Computed values

Crystal	Symmetry	Case	Theory	Remark	Result
Ba2TiSnO6	No. 123	at 16 GPa	LAK	-	calculated E_g (direct) 3.783 eV
Re2Se3Te	P3m1	-	LDA	doubtful: it includes the strain energy of another functional's geometry	heat of formation -0.02 eV atom⁻¹